Calculated properties

* trigonal HfTa5C6 in P-3m1, No. 164, V_Hf^{×}, 48-atom cell, from the pure elements: PET-MAD-S 1.6 (machine-learned potential) defect formation energy 6.2 eV
* monoclinic MgPt2Si2 in C2/m, No. 12, V_Pt^{×}, 30-atom cell, from the pure elements: r²SCAN+SOC (remark: doubtful: it includes the strain energy of another functional's geometry) defect formation energy 2.4 eV
* Ta4W3Ru in Pmmm, neutral W vacancy (site 2 of 2), 32-atom cell, from the pure elements: DFT-r2SCAN defect formation energy 3.0 eV
* cubic NbV4In in F-43m, No. 216, Vac_In^{×}, 24-atom cell, from the pure elements: DFT-r2SCAN defect formation energy 4.6 eV
* Co2PtNi in P4/mmm, neutral Co-on-Ni antisite, 32-atom cell, from the pure elements: r²SCAN+rVV10 defect formation energy 0.2 eV
* tetragonal Ca8As5S in I-4, No. 82, V_As^{×} (site 1 of 2), 28-atom cell, from the pure elements: DFT-r2SCAN defect formation energy 1.6 eV
* orthorhombic Sr2SnO4 (strontium orthostannate) in Pbam, No. 55, V_Sr^{×}, 28-atom cell, from the pure elements: PET-OMat-S (machine-learned potential) defect formation energy 8.0 eV
* orthorhombic TiMo3 in Cmmm, No. 65, V_Ti^{×}, 36-atom cell, Mo-rich: r²SCAN+rVV10 defect formation energy 2.9 eV
* Ba3InS4Cl in I4/mcm, neutral O interstitial, 36-atom cell, from the pure elements: DFT (LDA) (remark: doubtful: it includes the strain energy of another functional's geometry) defect formation energy -1.6 eV
* rhombohedral Pb8SSe3Te4 in R-3m, No. 166, H_i^{×}, 32-atom cell, from the pure elements: DFT (LDA) defect formation energy 0.8 eV
* trigonal GaBAs2 in P3m1, No. 156, V_As^{×} (next to 1 B and 3 Ga), 36-atom cell, from the pure elements: DFT-HSE06 (remark: doubtful: it includes the strain energy of another functional's geometry) defect formation energy 1.8 eV
* rhombohedral YScAsSe in R3m, No. 160, V_As^{×}, 28-atom cell, from the pure elements: DFT (LDA) (remark: doubtful: it includes the strain energy of another functional's geometry) defect formation energy 4.1 eV
* Zr2TaNbN4 in P3m1, neutral Nb vacancy, 32-atom cell, from the pure elements: r²SCAN-L (remark: doubtful: it includes the strain energy of another functional's geometry) defect formation energy 2.6 eV
* monoclinic Ga5Al3As2Sb6 in Pm, No. 6, Sb_Ga^{×} (site 5 of 5), 32-atom cell, from the pure elements: rSCAN (remark: doubtful: it includes the strain energy of another functional's geometry) defect formation energy 1.7 eV
* cubic Sr3AlO in Pm-3m, No. 221, V_O^{×}, 40-atom cell, from the pure elements: optB88-vdW (remark: doubtful) defect formation energy 7.0 eV
* trigonal ordered InP0.5As0.5 in P3m1, No. 156, In_As^{×}, 36-atom cell, from the pure elements: WC (remark: doubtful: it includes the strain energy of another functional's geometry) defect formation energy 0.2 eV
* Sn4Ge11Si in P3m1, neutral Ge-on-Sn antisite (site 1 of 4), 48-atom cell, from the pure elements: DFT-HSE06 (remark: doubtful: it includes the strain energy of another functional's geometry) defect formation energy -0.2 eV
* trigonal Mg3Y3IrAgCu in P3, No. 143, V_Mg^{×}, 27-atom cell, from the pure elements: DFT-PBEsol defect formation energy 1.5 eV
* trigonal In2Ga4N5As in P3, No. 143, V_Ga^{×} (4-fold site), 36-atom cell, from the pure elements: DFT-PBEsol defect formation energy 7.4 eV
* triclinic TaSn2S4Se2 in P1, No. 1, V_Se^{×} (next to 1 Sn and 2 Ta), 36-atom cell, from the pure elements: HSE06+D3(BJ) (remark: doubtful: it includes the strain energy of another functional's geometry) defect formation energy 1.9 eV
* monoclinic Mg2V2O7 (magnesium pyrovanadate) in C2/m, No. 12, Vac_O^{×} (2-fold site), 33-atom cell, from the pure elements: DFT-PBEsol defect formation energy 3.7 eV
* trigonal PbCdSnS3 in P3m1, No. 156, Cd_Sn^{×}, 24-atom cell, from the pure elements: SOGGA defect formation energy -0.1 eV
* orthorhombic Mg3CdZn2O6 in C222, No. 21, Cd_Zn^{×}, 24-atom cell, from the pure elements: SevenNet-0 (machine-learned potential) defect formation energy 1.1 eV
* InGa3As4 in Pm, neutral As vacancy (site 3 of 4), 32-atom cell, from the pure elements: DFT-PBEsol defect formation energy 2.4 eV
* BaCaLa in P4/nmm, neutral La vacancy, 24-atom cell, from the pure elements: DFT-PBEsol defect formation energy 1.5 eV
* copper aluminate spinel, V_Cu^{×}, 28-atom cell, from the pure elements: AM05 (remark: doubtful: it includes the strain energy of another functional's geometry) defect formation energy 3.2 eV
* orthorhombic Ti3Ir2CuGaAl2 in Amm2, No. 38, Ti_Ir^{×}, 27-atom cell, from the pure elements: DFT-HSE06 (remark: doubtful: it includes the strain energy of another functional's geometry) defect formation energy 3.1 eV
* monoclinic Ti3MoNi4Si4 in Pm, No. 6, V_Ti^{×} (site 2 of 3), 24-atom cell, from the pure elements: DFT-r2SCAN defect formation energy 3.2 eV
* hexagonal Sc10As3Se3 in P-62m, No. 189, As_Sc^{×} (5-fold site), 32-atom cell, from the pure elements: PET-OMat-S (machine-learned potential) defect formation energy -0.2 eV
* Sc3ZnGa2 in P4/mmm, neutral Ga-on-Zn antisite, 24-atom cell, from the pure elements: MS-B86bl (remark: doubtful: it includes the strain energy of another functional's geometry) defect formation energy -0.5 eV
* orthorhombic Hg3ZnS2Se2 in Cmm2, No. 35, Hg_Zn^{×}, 32-atom cell, from the pure elements: DFT-HSE06 (remark: doubtful: it includes the strain energy of another functional's geometry) defect formation energy 1.3 eV
* tetragonal MnRh2Ga4 in P4/mmm, No. 123, Rh_Ga^{×}, 28-atom cell, from the pure elements: DFT-r2SCAN defect formation energy 0.9 eV